DFT results

orthorhombic MgTiGeO₅ [Amm2], Mg-site Au (site 2 of 2), site fraction 1/6 by vdW-DF-cx → total magnetization of the cell 1 μB, highest spin moment of any atom 0.423 μB
chalcopyrite copper indium diselenide [I4̄2d], In-site Ti, site fraction 1/8 by PBEsol → total magnetization of the cell 0.926 μB, highest spin moment of any atom 0.603 μB
gahnite (zinc aluminate), neutral vacancy on the Zn sublattice, supercell size: 28 atoms by LDA → total magnetization of the cell 2 μB, highest spin moment of any atom 0.419 μB
cubic perovskite potassium nickel trifluoride [Pm3̄m], F-site O, 4.17% O-doped by vdW-DF-cx (remark: not the ground state; doubtful: the moment doesn't fit the electron count, so bands are partly filled on this k-mesh) → total magnetization of the cell 15.94 μB, highest spin moment of any atom 1.710 μB
monoclinic Ge₃Si [Cm], neutral vacancy on the Ge sublattice (site 6 of 9), supercell size: 36 atoms by PBEsol (remark: doubtful) → total magnetization of the cell 0.209 μB, highest spin moment of any atom 0.021 μB
rhombohedral AlB₆N₇ [R3], N-site C (site 2 of 3), site fraction 1/28 by r²SCAN → total magnetization of the cell 1 μB, highest spin moment of any atom 0.264 μB
cubic Mg₄ZrN₄ [P4̄3m], Mg-site Cu (site 2 of 2), site fraction 1/16 by BLYP → total magnetization of the cell 1 μB, highest spin moment of any atom 0.173 μB
defect chalcopyrite CdAl₂Te₄, Al-site Pb (site 2 of 2), site fraction 1/10 by PBE (remark: doubtful) → total magnetization of the cell 0.497 μB, highest spin moment of any atom 0.049 μB
Bi2Sb2S3Te3, Ti substituting for Sb (6-fold site) in a sheet, 1 in 4 by r²SCAN (remark: doubtful) → total magnetization of the cell 1 μB
rhombohedral MgScGaO₄ [R3m], neutral antisite Mg on the Ga sublattice, supercell size: 28 atoms by r²SCAN → total magnetization of the cell 1 μB, highest spin moment of any atom 0.282 μB
monoclinic MgZn₂O₃ [Cm], neutral vacancy on the Zn sublattice (site 1 of 4), supercell size: 36 atoms by PBEsol → total magnetization of the cell 2 μB, highest spin moment of any atom 0.249 μB
monoclinic ZnSnO₃ (zinc metastannate) [C2/m], O-site N (next to 2 Sn and 1 Zn), 16.7% N-doped by PW91 → total magnetization of the cell 1 μB, highest spin moment of any atom 0.282 μB
MoS₂ (molybdenum(IV) sulfide), neutral antisite Mo on the S sublattice in a sheet, supercell size: 36 atoms by PBEsol → total magnetization of the cell 2 μB, highest spin moment of any atom 1.723 μB
2H-tungsten disulphide, S-site Sb, 1-in-16 doping, with +2.4% equibiaxial strain parallel to (0001) by LDA (remark: doubtful) → total magnetization of the cell 0.000 μB, highest spin moment of any atom 0.000 μB
tetragonal HfZrSi₂O₈ [I4̄m2], Si-site B (site 2 of 2), 25% B-doped by PBE → total magnetization of the cell 1 μB, highest spin moment of any atom 0.187 μB
trigonal Hf₂SnS₆ [P3̄m1], S-site Br (site 3 of 3), site fraction 1/24 by PBE (remark: doubtful) → total magnetization of the cell 0.166 μB, highest spin moment of any atom 0.044 μB
tetragonal GeSiO₄ [I4̄], Ge-site Ga, site fraction 1/5 by PBE → total magnetization of the cell 1 μB, highest spin moment of any atom 0.135 μB
rhombohedral Ga₄PAs₃ [R3m], As-site Sn (site 1 of 3), site fraction 1/12 by MS2 (remark: doubtful: the moment doesn't fit the electron count, so bands are partly filled on this k-mesh) → total magnetization of the cell 0.556 μB, highest spin moment of any atom 0.138 μB
wolframite-type zinc tungstate, Zn-site Cu, site fraction 1/4 by PBE → total magnetization of the cell 0.999 μB, highest spin moment of any atom 0.617 μB
LaCrO3 [R-3c], Ti substituting for Cr, 1 in 8 by LDA → total magnetization of the cell 2.005 μB, highest spin moment of any atom 2.750 μB
Ge₄SSe₃, S-site P in a sheet, site fraction 1/4 by HSE03 (remark: doubtful) → total magnetization of the cell 1 μB
Ti2Si3C5 [R3m], P substituting for Si (site 2 of 3), 11.1% P by mBJ (remark: doubtful) → total magnetization of the cell 1.005 μB, highest spin moment of any atom 0.220 μB
rhombohedral Mg₃Zn₂O₅ [R3̄m], O-site N (site 3 of 3), site fraction 1/20 by PBEsol → total magnetization of the cell 1 μB, highest spin moment of any atom 0.425 μB
cubic Rb₄TiSe₄ [P4̄3m], neutral vacancy on the Ti sublattice, supercell size: 36 atoms by PBEsol → total magnetization of the cell 4 μB, highest spin moment of any atom 0.524 μB